Computed values

Within r²SCAN+rVV10, a single Ru adatom on the Cu(100) surface whose outermost layer is one-quarter Mo (remark: this method missed its lab check on metal adatoms; the added element's arrangement is assumed) is found to have an atomic adsorption energy with respect to the isolated atom (negative means binding) of -5.310 eV.